Simulation summary

Task: estimate the GFN1-xTB (tight binding) result for WZ AsIn ([1-100], [11-20] shear strain component = +1.5%).
Answer: lowest optical phonon frequency at Γ (imaginary shown as negative) 13.51 cm⁻¹

Task: estimate the PET-OMat-S (machine-learned potential) result for Co2Fe2Ni3Pd [Pmm2, no. 25].
Answer: lowest optical phonon frequency at Γ (imaginary shown as negative) 135.3 cm⁻¹

Q: What does PET-OMAD-S (machine-learned potential) give for CPRbTi2 [P4mm, no. 99]?
A: The lowest optical phonon frequency at Γ (imaginary shown as negative) is 63.95 cm⁻¹.

Q: What does PBE+D3(BJ) give for BrClN2Zr2 [Pmm2, no. 25] (constrained to the Ti2N2ClBr lattice)?
A: The lowest optical phonon frequency at Γ (imaginary shown as negative) is 36.85 cm⁻¹.

Q: What does r2SCAN meta-GGA give for Cd5S3Se2 [R3m] (+2% biaxial strain in the (0001) plane, other dimensions held)?
A: The lowest optical phonon frequency at Γ (imaginary shown as negative) is 26.92 cm⁻¹.

Task: estimate the PET-OMat-S (machine-learned potential) result for BPt4Y [P6/mmm, no. 191].
Answer: lowest optical phonon frequency at Γ (imaginary shown as negative) 32.04 cm⁻¹

Task: estimate the SevenNet-l3i5 (machine-learned potential) result for N2NbZr [P-6m2, no. 187] (+3% biaxial strain parallel to (0001)).
Answer: lowest optical phonon frequency at Γ (imaginary shown as negative) 132.6 cm⁻¹

Task: estimate the DFT (PBEsol) result for FeP [P6_3/mmc, no. 194].
Answer: lowest optical phonon frequency at Γ (imaginary shown as negative) 153.9 cm⁻¹